Calculated properties

Formula, Space group, System, Functional, Remark, Result, experimental value
rocksalt caesium fluoride, -, -, r²SCAN, -, static dielectric constant κ 8, static permittivity = 8.108 (300 K)
AuReO₄, "I4₁/a, tetragonal", -, PBEsol, doubtful: the cell is unstable against strain in DFT, elastic constant C11 58.14 GPa; elastic constant C12 26.83 GPa; elastic constant C13 50.49 GPa; elastic constant C33 91.54 GPa; elastic constant C44 -21.39 GPa, -
Li₃ZnSn, "R3m, rhombohedral", -, PET-MAD-S 1.6 (machine-learned potential), -, volume per atom 17 Å³ per atom, -
SnGe₇, "Amm2, orthorhombic", -, PBEsol, -, volume per atom 24 Å³ per atom, -
CsKF₂, "P4/mmm, tetragonal", -, PET-MAD-S 1.6 (machine-learned potential), -, volume per atom 24 Å³ per atom, -
TiMoNb3Ru5, Pm, +2% uniaxial strain along [100], PBE, -, a 7.043 angstrom; unit-cell parameter b 3.030 angstrom; lattice constant c 7.357 angstrom; crystal density 9.872 g cm⁻³; average nearest-neighbor distance ⟨dNN⟩ 2.636 angstrom; shortest bond length from Mo to its first coordination sphere 2.558 angstrom, -
Pb2TiHfO6, P4/mmm, -, PBE, -, electron effective mass m* 0.28 mₑ, -
Hg2SeTe, R3m, +1% uniaxial strain along [0001], PBE+D3, -, E_strain 0.564 meV/atom; uniaxial tensile stress (negative in compression) 0.507 GPa, -
MnFePtNi, P4mm, -, LDA, -, a 2.608 angstrom; lattice constant c 6.975 angstrom; crystal density 12.77 g cm⁻³; average nearest-neighbor distance ⟨dNN⟩ 2.484 angstrom; shortest bond length from Fe to its first coordination sphere 2.423 angstrom; d_max from Fe to its first coordination shell 2.615 angstrom, -
PbMgFeH₆, "F-43m, cubic", at 12 GPa, PBE, doubtful: the gap is so narrow that the bands may be inverted, electron effective mass m* 0.67 mₑ, -
GeSb₂Se₄, -, "nanosheet, +2% biaxial strain in its plane", rev-vdW-DF2, -, average nearest-neighbor distance ⟨dNN⟩ 2.802 angstrom; vertical height h between the lowest and highest atoms 10.32 angstrom; shortest bond length from Se to its first coordination sphere 2.662 angstrom; d_max from Se to its first coordination shell 3.018 angstrom, -
C16 Zr₂Rh, -, -2.25% biaxial strain in the (001) plane, PBEsol, -, mean density of states in a window of roughly ±0.2 eV centred on EF 1.256 states/eV per atom; E_strain 14.82 meV/atom; average of the two in-plane principal stresses (tension taken as positive) -5.844 GPa, -
AlTaO4, I-4m2, -3% biaxial strain in the (001) plane, PBEsol, -, "relative permittivity εr (electronic contribution, averaged over directions) 4.459; directionally averaged long-wavelength refractive index 2.112; ne − no 0.028", -
VP₂O₇, "P2₁, monoclinic", -2.4% biaxial strain in the (100) plane, PBE, -, d_max from P to its first coordination shell 1.614 angstrom; out-of-plane strain normal to (100) 1.018 %, -
cubic double perovskite Sr2CdWO6, Fm-3m, -, PBE0@PBE, -, computed E_gap 5.5 eV, -
lanthanum yttriate, "P3m1, trigonal", +2% uniaxial strain along [0001], PBEsol, doubtful, reciprocal of the direction-averaged inverse hole effective mass 1.711 mₑ, -